{"compound": "CaOsIrSi2", "space_group": "I-4m2", "method": "r2SCAN meta-GGA", "formation energy [eV/atom]": -0.82}
{"compound": "SnP", "space_group": "I4mm", "method": "r2SCAN meta-GGA", "formation energy [eV/atom]": -0.01}
{"compound": "delafossite AgRhO2", "space_group": "R-3m", "method": "r2SCAN+rVV10", "formation energy [eV/atom]": -0.74}
{"compound": "TlAlSe2", "space_group": "I4/mcm", "method": "HSE06 hybrid DFT", "formation energy [eV/atom]": -0.85}
{"compound": "Be2TeSe", "space_group": "I-42d", "method": "HSE06+D3", "formation energy [eV/atom]": -0.67}
{"compound": "CsLa3SbTe", "space_group": "I4/mmm", "method": "DFT (PBE)", "formation energy [eV/atom]": -0.94}
{"compound": "La5InN4", "space_group": "Cmmm", "method": "DFT (PBE)", "formation energy [eV/atom]": -1.07}
{"compound": "ErNiGe2", "space_group": "Cmcm", "method": "DFT (PBEsol)", "formation energy [eV/atom]": -0.74}
{"compound": "Sr2Pt2Zn", "space_group": "Immm", "method": "DFT (PBE)", "formation energy [eV/atom]": -0.77}
{"compound": "PbMgCl6", "space_group": "R3", "method": "r2SCAN+rVV10", "formation energy [eV/atom]": -1.40}
{"compound": "Suzuki-type Na6MgCl8", "method": "r2SCAN+rVV10", "formation energy [eV/atom]": -2.17}
{"compound": "LaHfRh2", "space_group": "Cmcm", "method": "r2SCAN+rVV10", "formation energy [eV/atom]": -0.82}